Calculated properties

According to PBEsol, an Au_Cu^{0} center in auricupride (AuCu3) (32-atom cell, Cu-rich) has an E_form of 0.36 eV.
According to PBEsol, a V_F^{0} center in Sc3C2F (P-3m1) (24-atom cell, from the pure elements) has an E_form of 5.76 eV.
According to PBEsol, a neutral Ta vacancy (site 1 of 2) in NaLiTa2O6 (R3) (40-atom cell, from the pure elements) has an E_form of 17.35 eV.
At the PBE level, a V_Ge^{0} center (next to 3 Ge and 1 Sn) in Ge2Sn (P-3m1) (24-atom cell, Sn-rich) shows an E_form of 0.51 eV.
At the MACE-MPA-0+D3(BJ) (machine-learned potential) level, a neutral Be vacancy (next to 4 Se) in CdBe4SSe4 (Imm2) (30-atom cell, from the pure elements) shows an E_form of 2.66 eV.
According to RPBE, a Si_Ni^{0} center in PtNiSi2 (Pmc2_1) (32-atom cell, from the pure elements) (remark: doubtful: it includes the strain energy of another functional's geometry) has an E_form of 3.29 eV.
According to PBEsol, a V_Al^{0} center in B2 PtAl (Pm-3m) (32-atom cell, Pt-rich) has an E_form of -0.49 eV.
At the PET-OMat-S (machine-learned potential) level, a neutral Ti vacancy in TiMoC2 (R-3m) (28-atom cell, from the pure elements) shows an E_form of 4.86 eV.